Calculated properties

Calculations on a (01$\bar{1}$5) slab of Ti$_2$Ga$_2$O (space group R$\bar{3}$m) with r2SCAN yield a work function of 3.6 eV.

Calculations on the (211) surface of B2 ScIr (space group Pm-3m) with r2SCAN yield a work function of 3.5 eV.